{"compound": "parallel bilayer GaSe sliding from the AbbA BccB to the AbbA CaaC configuration", "system": "at 1 GPa vertical pressure, sites listed from the bottom up, capitals for anions", "method": "HSE06-D3(BJ) on r2SCAN+rVV10 geometries", "remark": "not checked against measurements", "change in the electrostatic potential step (vacuum above minus below) [mV]": 46.4, "switchable 2D polarization (half the magnitude of the change in the vertical dipole per area) [pC/m]": 0.205}
{"compound": "antiparallel bilayer made of MgBr₂ lying on GaSe, transformed by interlayer sliding from AbbA BaC stacking into AbbA CbA stacking", "system": "registry given bottom first, anions in caps, strained to a shared lattice constant a", "method": "HSE06-D3(BJ) on r2SCAN+rVV10 geometries", "remark": "not checked against measurements", "change in the electrostatic potential step (vacuum above minus below) [mV]": 16.5, "switchable 2D polarization (half the magnitude of the change in the vertical dipole per area) [pC/m]": 0.073}